Calculated properties

compound, space group, functional, result
Ca3MnN3, Cmcm, DFT (r2SCAN), root mean square displacement (RMSD) of Ca along the crystallographic a axis at 298 K 0.082 Å; u_rms(Ca) along b at 298 K 0.083 Å; rms displacement of Ca along c at 298 K 0.077 Å; root mean square displacement (RMSD) of Mn along the crystallographic a axis at 298 K 0.067 Å; u_rms(Mn) along b at 298 K 0.062 Å; rms displacement of Mn along c at 298 K 0.069 Å
NaNd2IrO6, P21/c, DFT (r2SCAN), root mean square displacement (RMSD) of Na along the crystallographic a axis at 298 K 0.091 Å; u_rms(Na) along b at 298 K 0.085 Å; rms displacement of Na along c at 298 K 0.082 Å; root mean square displacement (RMSD) of Nd along the crystallographic a axis at 298 K 0.083 Å; u_rms(Nd) along b at 298 K 0.071 Å; rms displacement of Nd along c at 298 K 0.079 Å
ordered Ba1.5Sr0.5MgSi2O7, Cm, DFT (r2SCAN), root mean square displacement (RMSD) of O along the crystallographic a axis at 298 K 0.096 Å; u_rms(O) along b at 298 K 0.097 Å; rms displacement of O along c at 298 K 0.089 Å
Sr2Ni2ZrS5, C2/m, DFT (r2SCAN), root mean square displacement (RMSD) of Sr along the crystallographic a axis at 298 K 0.101 Å; u_rms(Sr) along b at 298 K 0.085 Å; rms displacement of Sr along c at 298 K 0.126 Å; root mean square displacement (RMSD) of Ni along the crystallographic a axis at 298 K 0.100 Å; u_rms(Ni) along b at 298 K 0.099 Å; rms displacement of Ni along c at 298 K 0.091 Å
SrCaMgSbP, Cmc2_1, r²SCAN+rVV10, root mean square displacement (RMSD) of P along the crystallographic a axis at 298 K 0.084 Å; u_rms(P) along b at 298 K 0.099 Å; rms displacement of P along c at 298 K 0.114 Å
SrAlON, Pca21, DFT (r2SCAN), root mean square displacement (RMSD) of O along the crystallographic a axis at 298 K 0.131 Å; u_rms(O) along b at 298 K 0.076 Å; rms displacement of O along c at 298 K 0.100 Å; root mean square displacement (RMSD) of N along the crystallographic a axis at 298 K 0.068 Å; u_rms(N) along b at 298 K 0.105 Å; rms displacement of N along c at 298 K 0.065 Å
LaNiB3O7, Cmme, r²SCAN+U, root mean square displacement (RMSD) of B along the crystallographic a axis at 298 K 0.060 Å; u_rms(B) along b at 298 K 0.058 Å; rms displacement of B along c at 298 K 0.058 Å; root mean square displacement (RMSD) of O along the crystallographic a axis at 298 K 0.068 Å; u_rms(O) along b at 298 K 0.061 Å; rms displacement of O along c at 298 K 0.060 Å
orthorhombic bismuth tungstate, Pca2_1, DFT (r2SCAN), root mean square displacement (RMSD) of O along the crystallographic a axis at 298 K 0.097 Å; u_rms(O) along b at 298 K 0.096 Å; rms displacement of O along c at 298 K 0.094 Å
CrO (chromium(II) oxide), Cccm, r²SCAN+U, root mean square displacement (RMSD) of Cr along the crystallographic a axis at 298 K 0.086 Å; u_rms(Cr) along b at 298 K 0.084 Å; rms displacement of Cr along c at 298 K 0.065 Å; root mean square displacement (RMSD) of O along the crystallographic a axis at 298 K 0.085 Å; u_rms(O) along b at 298 K 0.085 Å; rms displacement of O along c at 298 K 0.067 Å
MgV2O4, I4_1/a, r²SCAN+U, "rms displacement of Mg along c at 298 K 0.070 Å; u_rms,⊥c(Mg, 298 K) 0.070 Å; rms displacement of V along c at 298 K 0.062 Å; u_rms,⊥c(V, 298 K) 0.062 Å; rms displacement of O along c at 298 K 0.069 Å; u_rms,⊥c(O, 298 K) 0.071 Å"
laitakarite (Bi4Se3), -, r²SCAN+rVV10, "rms displacement of Bi along c at 298 K 0.140 Å; u_rms,⊥c(Bi, 298 K) 0.116 Å; rms displacement of Se along c at 298 K 0.115 Å; u_rms,⊥c(Se, 298 K) 0.103 Å"
C49 hafnium digermanide, -, DFT (r2SCAN), root mean square displacement (RMSD) of Hf along the crystallographic a axis at 298 K 0.063 Å; u_rms(Hf) along b at 298 K 0.065 Å; rms displacement of Hf along c at 298 K 0.064 Å; root mean square displacement (RMSD) of Ge along the crystallographic a axis at 298 K 0.070 Å; u_rms(Ge) along b at 298 K 0.080 Å; rms displacement of Ge along c at 298 K 0.067 Å